Computed values

Formula  Space group  System  Theory  Result
D019 WIr3  P6_3/mmc, hexagonal  ε_biax = +0.8% in the (11-20) plane  GGA-PBEsol  density of states within about 0.2 eV of the Fermi level 0.534 states/eV per atom; energy relative to the unstrained cell 4.487 meV/atom; mean in-plane stress, positive in tension 6.207 GPa
orthorhombic lanthanum(III) oxide  Pnma, orthorhombic  ε_biax = -0.5% in the (100) plane  r²SCAN  hole mass (harmonic mean over directions) 2.374 m_e; energy relative to the unstrained cell 0.606 meV/atom; mean in-plane stress, positive in tension -1.016 GPa
triclinic SnTeS4  P-1, triclinic  ε_biax = +1% in the (100) plane  GW (G0W0@r²SCAN)  computed band gap 1.55 eV
Ta3Cr5  Cmmm  +1.5% uniaxial strain along [010]  PET-OMAD-S (machine-learned potential)  volume 13.6 Å³ per atom
hexagonal W3Se2Te4  P-6m2, hexagonal  -  rev-vdW-DF2  volume 24.6 Å³ per atom
hexagonal Zr2Sn  P6_3/mmc, hexagonal  -  MACE-MPA-0 (machine-learned potential)  energy of formation -0.47 eV per atom
NiAs-type PtSn  P63/mmc  -  PET-OMat-S (machine-learned potential)  bulk modulus 121 GPa
RbCrVCl6  P-31m  -  r²SCAN  energy of formation -1.72 eV per atom
molybdenum(IV) telluride  -  atomically thin sheet  LDA  computed band gap 0.00 eV
hexagonal Ta4GaGeC2  P-6m2, hexagonal  -  MACE-MPA-0 (machine-learned potential)  shear modulus (Hill average) 109.0 GPa; Young's modulus (Hill average) 278.9 GPa; elastic constant C11 351.9 GPa; elastic constant C12 141.0 GPa; elastic constant C13 155.6 GPa; elastic constant C33 291.3 GPa
cubic MgTiIrAl  F-43m, cubic  -  vdW-DF-cx  shear modulus (Hill average) 78.93 GPa; Young's modulus (Hill average) 203.1 GPa; elastic constant C11 211.0 GPa; elastic constant C12 132.4 GPa; elastic constant C44 125.5 GPa
triclinic Ir4Pt6Ni2CuAu3  P1, triclinic  constrained to the Co4Pt6Ni2CuAu3 lattice  PBEsol+DMFT  largest lasting moment of a d shell in the paramagnet 0.174 μB; largest instantaneous moment of a d shell 1.040 μB; mass enhancement of the quasiparticles 1.110
tetragonal Mo2Co5NiAl4  I4/mmm, tetragonal  -  r²SCAN+rVV10  energy of formation -0.31 eV per atom
hexagonal NaTaO2  P6_3/mmc, hexagonal  -  HSE  computed smallest direct gap 2.374 eV; hole mass (harmonic mean over directions) 0.629 m_e
C40 TiSi2  P6222  +0.5% uniaxial strain along [1-100]  r²SCAN  density of states within about 0.2 eV of the Fermi level 0.369 states/eV per atom; energy relative to the unstrained cell 0.374 meV/atom; uniaxial stress, positive in tension 1.606 GPa
monoclinic Mg3SnSi2O8  C2/m, monoclinic  ε_biax = +2% in the (100) plane  DD-RSH-CAM  computed smallest direct gap 4.812 eV